Simulation summary

compound, case, method, sum of Hf atomic spin populations [electrons], sum of Lu atomic spin populations [electrons], sum of O atomic spin populations [electrons], sum of Ti atomic spin populations [electrons]
m-hafnium dioxide, "Lu at the Hf position neighboring Ti at the Hf position, spin-1 center in the +1 charge state, symmetry close to C1", DD-PBE0 on HSE06 geometries, -0.06, 0.00, 2.10, -0.04